r2SCAN meta-GGA run on RuB (space group P63/mmc, No. 194) (remark: without LO-TO splitting) finished: maximum zone-center phonon frequency (no LO-TO splitting) = 747 cm-1